Calculated properties

According to PBEsol ΔSCF on r2SCAN+rVV10 geometries, a Cl atom (in ClMoO2; bonded to Mo) of reacted MoO2Cl2 (split into ClMoO2 (on In and O) and Cl (on In)) on bare bixbyite In2O3(111) (coverage 0.56 per nm²) (remark: its lab check passed, but had no case like this; other products may be lower) has a Cl 2p3/2 BE (vs. E$_{vac}$ of the adsorbate-free surface, one-point calibration to experiment) of 205.15 eV.
At the r2SCAN ΔSCF on r2SCAN+rVV10 geometries level, a surface C atom (bonded to 3 H, and to C of the adsorbate; 1.1 Å above the adsorbate-free surface's top heavy atom) beside reacted HCOOH (turned into C2H5O2 (with CH3 from the slab, on Si)) on amorphous SiO$_2$ with 4.1 Si-CH$_3$ groups/nm² (adsorption density 0.69 nm⁻²) (remark: its lab check passed, but had no case like this; one small patch, and a learned potential made the glass; other products may be lower) shows a C 1s BE (vs. E$_{vac}$ of the adsorbate-free surface, one-point calibration to experiment) of 290.33 eV.
According to HSE06 on r2SCAN+rVV10 geometries, Co-doped m-HfO$_2$ (P21/c), 9.38 cat% Co, with 4.69% compensating O vacancies (zero stress, one Hf$_{29}$Co$_3$O$_{61}$ special quasirandom structure (SQS)) (remark: not checked against measurements) has a computed band gap E$_g$ (counting any defect levels) of 4.21 eV.
According to LAK on r2SCAN geometries, a Ga atom (bonded to 5 O; 3.51 Å from the defect) at an O vacancy (charge +2; the missing O was bonded to 1 In, 1 Ga and 2 Zn; nearest metals Zn at 2.6 Å, Zn at 2.9 Å, Ga at 3.1 Å, In at 3.1 Å and In at 3.4 Å) in amorphous phase of In-Ga-Zn-O with 3:1:2 cation stoichiometry (remark: such values missed their lab check; a learned potential made the glass; includes a lasting rearrangement of the glass) has a nuclear quadrupole coupling constant C_Q of ⁷¹Ga of -23.8 MHz.
According to r2SCAN + Boltzmann transport with electron-phonon scattering, B2 RuGa (remark: this method missed its lab check) has an intrinsic (phonon-limited) resistivity ρ at 295 K of 10.3 micro-ohm cm and an electron mean free path λ at 295 K, from the ρλ product and the phonon-limited resistivity of 5.67 nm.
At the r2SCAN meta-GGA level, an O atom (bonded to 1 In and 2 Ga; 2.64 Å from the defect) at interstitial H (charge -1; as a hydroxyl; nearest metals Ga at 2.5 Å, Ga at 2.6 Å, In at 2.7 Å, In at 2.7 Å and In at 2.8 Å) in amorphous In-Ga-Zn oxide (In:Ga:Zn = 2:1:1) (remark: such values missed their lab check; a learned potential made the glass; metals trap two of the electrons, and in HSE06 such forms are almost never as stable as charge +1; includes a lasting rearrangement of the glass) shows a C_Q(¹⁷O) of 4.59 MHz and a η$_Q$ of 0.43.
According to harmonic transition-state theory on optB88-vdW//rev-vdW-DF2, Al(CH$_3$)$_2$Cl$_2$(ads) → Al(CH$_3$)$_2$Cl(ads) + Cl(ads) on IrAl(110) with mixed Al/Ir termination (remark: the same calculation in rev-vdW-DF2 missed its lab check on barriers) has a log10(k$_f$/s⁻¹) at 200 °C of 10.2, a log10(k$_f$/s⁻¹) at 300 °C of 10.6, a log10(k$_f$/s⁻¹) at 400 °C of 10.9 and a log10 k$_b$ (s⁻¹ per site, unit coverages) at 300 °C of 4.4.
According to scalar-relativistic ωB97M-V, an isolated neutral Al–Te atom pair (lowest state found, impact parameter b = 0, vs. E$_{cm}$) (remark: not checked against measurements) has a minimum internuclear distance at a collision energy of 1 eV of 1.841 Å, a minimum internuclear distance at a collision energy of 3 eV of 1.759 Å, a minimum internuclear distance at a collision energy of 10 eV of 1.585 Å, a minimum internuclear distance at a collision energy of 30 eV of 1.340 Å, a minimum internuclear distance at a collision energy of 100 eV of 1.033 Å and a minimum internuclear distance at a collision energy of 300 eV of 0.790 Å.
At the HSE06 hybrid DFT level, O on N's site in Si2N2O [Cmc21] (charge -2, spin 1/2, about C1 symmetry, nucleus: Si with 2 O at 1.71 to 1.75 Å and 2 N at 1.75 to 1.81 Å, 2.83 Å from the atom with the most spin) (remark: this charge is never the stable one) shows an atomic spin population (Voronoi partitioning) of 0.186 electrons, a PAW-sphere s spin population of the atom of 0.035 electrons, a p-orbital spin population in the atom's PAW sphere of 0.052 electrons and a d-projected spin magnetization within the atom's PAW sphere of 0.019 electrons.
At the rev-vdW-DF2//r2SCAN+rVV10 level, the reaction La* + SiBr4(g) → [1 Si in La's place, with 1 Br adsorbed]* + LaBr3(g) at a top La atom (originally bonded to 6 O) on pristine hexagonal La$_2$O$_3$(0001) (1.20 nm^2 surface supercell) (remark: not checked against measurements) shows a reaction energy of the conversion of -1.37 eV.
At the harmonic transition-state theory on RPBE//rev-vdW-DF2 level, cyclo[C(O)CH$_2$CH$_2$CHCHCH$_2$CH$_2$CH](ads) + O(ads) → cyclo[C(O)CH$_2$CHCHCHCH$_2$CH$_2$CH](ads) + OH(ads) on Cu(111) shows a base-10 logarithm of the per-site forward rate constant in s⁻¹ at 200 °C and unit coverages of 6.1, a base-10 logarithm of the per-site forward rate constant in s⁻¹ at 300 °C and unit coverages of 7.2, a base-10 logarithm of the per-site forward rate constant in s⁻¹ at 400 °C and unit coverages of 7.9 and a log10 k$_b$ (s⁻¹ per site, unit coverages) at 300 °C of 9.1.
At the LAK on r2SCAN geometries level, a Zn atom (neighbours O at 1.95, 1.98, 2.01 and 2.34 Å; nearest metal Zn at 2.79 Å; 2.11 Å from the defect) at an O vacancy (charge +1; the missing O was bonded to 1 In and 3 Zn; nearest metals In at 1.9 Å, Zn at 2.0 Å, Zn at 2.1 Å, Zn at 2.3 Å and Zn at 3.4 Å) in In-Zn-O in the amorphous phase (In:Zn at. ratio 1:3) (remark: a learned potential made the glass; it may ionize in a larger cell; this form is never the stable one in HSE06) shows an integrated s spin density within the atom's PAW sphere of 0.008 electrons, a p-orbital spin population in the atom's PAW sphere of 0.007 electrons and a d spin density integrated over the atom's PAW sphere of 0.005 electrons.
At the rev-vdW-DF2 level, the reaction Al(N(CH3)2)2(CH3O)* → Al(N(CH3)2)2* + CH3O* on Al-terminated Al3Ta(110) (remark: this method puts whole depositions too far uphill) shows a reaction energy E$_{rxn}$, non-interacting separate adsorbates of 0.56 eV.
According to r2SCAN meta-GGA, an O atom (bonded to 2 Ga and 1 Zn; 3.96 Å from the defect) at an O vacancy (charge +2; the missing O was bonded to 1 In and 2 Ga; nearest metals In at 2.2 Å, Ga at 2.7 Å, Ga at 2.8 Å, In at 3.3 Å and Ga at 3.5 Å) in amorphous phase of In-Ga-Zn-O with 1:4:1 cation stoichiometry (remark: such values missed their lab check; a learned potential made the glass; the sign means little, as η is near 1) has a C_Q(¹⁷O) of -4.17 MHz and a η$_Q$ of 0.91.
According to r2SCAN meta-GGA, an isolated 0.72 nm thick (100) slab of cubic NiAl [Pm$\bar{3}$m, cubic] (conduction along [010] at 300 K, 5 layers of atoms, each face ending in aluminum) (remark: not checked against measurements; a slightly lower magnetic state may exist) has a ballistic Landauer conductance per width of 11.1 G₀/nm, a ballistic conductance per unit area of 1.20 ×10¹⁵ S/m², a specific ballistic conductance (G/A) divided by its bulk value of 1.22 and a conductivity normalised by its bulk value at the same constant τ of 1.10.
According to r2SCAN-D4//ωB97X-D3(BJ), the dissociative attachment process e + ZrF(OH) → F + Zr(OH)⁻ in the gas phase (remark: not checked against measurements; a ground state's spin is unsure) has a thermochemical threshold at 0 K of 6.26 eV.